DFT results

- ordered Ge$_{0.3125}$Si$_{0.6875}$ (P1, no. 1), (0 0 1) surface, terminated by half a layer of Ge over Si, Ge and Ge, from the bulk band edges: r²SCAN electron affinity 4.19 eV